We ran DFT (PBE) on Cs4Pb4Sn5 (space group Cm) and found that its mass per unit volume is 5.20 g/cm3, its energy relative to the most stable decomposition products is 14 meV/atom and its crystal binding energy relative to isolated atoms is 2.57 eV per atom.
When PdSn (space group P63/mmc) is calculated with the RPA on formation and cohesion (on PBEsol's orbitals) (remark: from white Sn), the RPA formation energy is -0.57 eV per atom.
We ran r2SCAN meta-GGA on Ba4CoTi3O11 (space group P4/mmm) and found that its volume per atom is 13.3 Å3/atom.
When Sr3SiO4I2 (space group C2/c) is calculated with DFT (PBE), the magnetic moment is 0.00 μB/atom.
We ran r2SCAN meta-GGA on Gd3Co8B6 (space group Fmmm) and found that its mass per unit volume is 8.86 g/cm3, its energy relative to the most stable decomposition products is 30 meV/atom, its crystal binding energy relative to isolated atoms is 5.52 eV per atom and its DOS(EF) is 0.21 per eV per atom.
When tetragonal SiS2 is calculated with HSE06+D3, the computed bandgap energy is 3.83 eV.
We ran HSE06 hybrid DFT on AsF5 (space group I4, No. 79) and found that its computed bandgap energy is 6.93 eV.
We ran DD-r2SCANH with spin-orbit coupling on BaPb2F6 (space group P3, No. 143) and found that its computed bandgap energy is 6.45 eV.
We ran HSEsol on CsLiMg2Bi2 (space group C2/m) and found that its computed Eg (direct) is 1.30 eV, its mass per unit volume is 5.05 g/cm3 and its energy relative to the most stable decomposition products is 40 meV/atom.
When KMn2F7 (space group C2/c, No. 15) is calculated with r2SCAN+U, the magnetic moment is 0.80 μB/atom.
When hexagonal NiSe (space group P63/mmc) (no spin) is calculated with r2SCAN meta-GGA, the shear modulus is 23 GPa and the Young's modulus E is 64 GPa.
We ran r2SCANh on AgHS (space group P41) and found that its computed bandgap energy is 2.70 eV.
When In4SbP3 (space group P-4m2, No. 115) is calculated with r2SCAN meta-GGA, the heat of formation is -0.31 eV per atom.
When CsFeOS (space group Ima2, No. 46) is calculated with r2SCAN meta-GGA, the largest site-resolved magnetic moment is 3.29 μB, the magnetisation μ0M is 0.00 T and the magnetic energy difference ΔE = E_other − EFM (lowest-energy other order) is -540 meV per magnetic atom.
We ran r2SCAN+rVV10 on CsAu4Sb2 (space group I4/mmm, No. 139) and found that its computed bandgap energy is 0.00 eV.
We ran r2SCAN meta-GGA on Mn2BeB2 (space group I41/amd, No. 141) and found that its volume per atom is 8.3 Å3/atom.
We ran r2SCAN+U+rVV10 on WICl2 (space group Cmcm) and found that its volume per atom is 30.1 Å3/atom.
When Fe3Si2 (space group Pnma, No. 62) is calculated with r2SCAN meta-GGA, the volume per atom is 12.3 Å3/atom.
When tavorite Fe(SO4)F (space group C2/c, No. 15) is calculated with r2SCAN+U, the mass per unit volume is 3.42 g/cm3.
We ran r2SCAN+U on Fe5F12 (space group Cmmm, No. 65) and found that its volume per atom is 12.8 Å3/atom.
We ran r2SCAN meta-GGA on KBiF6 (space group Fm-3m) and found that its ion-clamped dielectric constant (r²SCAN) is 1.72.
When ScCoB2 (space group Pnma, No. 62) is calculated with r2SCAN meta-GGA, the magnetic moment is 0.00 μB/atom.
In the lab, LiBeP (P4/nmm) shows a density of 1.98 g/cm³ (anti-PbFCl type). When LiBeP (space group P4/nmm, No. 129) is calculated with r2SCAN+rVV10, the mass per unit volume is 2.00 g/cm3, the energy relative to the most stable decomposition products is -129 meV/atom and the crystal binding energy relative to isolated atoms is 3.69 eV per atom.
We ran r2SCAN+U+rVV10 on Na3GdMn2O6 (space group P-1, No. 2) and found that its heat of formation is -2.32 eV per atom.
We ran r2SCAN meta-GGA on LuPtAs (space group F-43m, No. 216) and found that its computed bandgap energy is 0.00 eV.
We ran Slack's formula on r2SCAN's elastic constants on CaV(BO3)2 (space group P-1, No. 2) and found that its lattice thermal conductivity estimated with the Slack equation at room temperature is 7.1 W m-1 K-1.
We ran r2SCAN meta-GGA on Cs2MnV2O6Br2 (space group Cmm2, No. 35) and found that its volume per atom is 22.3 Å3/atom.
When β-Cu2P2O7 is calculated with r2SCAN meta-GGA, the mean binding energy of lithium atoms occupying interstitial voids is 2.78 eV per atom, the volume increase of the Li-filled structure relative to the unfilled host is 19.9 %, the V_avg for Li intercalation is 2.78 V, the inserted Li per f.u. is 1 and the ΔE vs. competing phases (Li-filled host) is 54 meV/atom.
When CsLiMn2Sb2 (space group I4mm, No. 107) is calculated with r2SCAN+rVV10, the largest site-resolved magnetic moment is 4.06 μB, the magnetisation μ0M is 0.00 T and the magnetic energy difference ΔE = E_other − EFM (lowest-energy other order) is -320.9 meV per magnetic atom.
When CoMnO(PO4) (space group C2/c, No. 15) is calculated with a study of an altermagnet's splitting in HSE06 (with r2SCAN's k-mesh correction) (remark: from a coarse k-mesh), the HSE06 mean altermagnetic band splitting is 0.062 eV.
We ran r2SCAN meta-GGA on Ni2BeSi2P (space group R3m, No. 160) and found that its mass per unit volume is 4.85 g/cm3, its crystal binding energy relative to isolated atoms is 4.68 eV per atom and its DOS(EF) is 0.173 per eV per atom.
We ran r2SCAN meta-GGA on NpOs2Al (space group Fm-3m, No. 225) and found that its largest site-resolved magnetic moment is 2.89 μB, its magnetisation μ0M is 0.48 T, its absolute DOS spin polarization at EF is 30 % and its magnetic energy difference ΔE = E_other − EFM (lowest-energy other order) is 220 meV per magnetic atom.